Simulation summary

We ran r2SCAN+rVV10 on PbO(001) with an Ag(111) overlayer and found that its interfacial distance is 2.86 Å.
When tetragonal AlGaAs2(001) [zincblende (100)] grown on SiO2(001) (I-42d) is calculated with r2SCAN+rVV10 with HSE06 band edges, the E_v(AlGaAs2) - E_v(SiO2) is 4.85 eV and the E_c(AlGaAs2) - E_c(SiO2) is -1.23 eV.